Computed values

Formula  Symmetry  Method  Result
Cd<sub>3</sub>O<sub>8</sub>Sn<sub>2</sub>Zn  Pm, #6  SevenNet-l3i5 (machine-learned potential)  lowest ω<sub>opt</sub>(Γ) (< 0 if imaginary) 54.79 1/cm
orthorhombic GeMgN<sub>2</sub>  Pna2<sub>1</sub>, #33  DFT-PBE  lowest ω<sub>opt</sub>(Γ) (< 0 if imaginary) 159.6 1/cm; mean high-frequency relative permittivity 5.086; n<sub>∞</sub> (orientational average) 2.255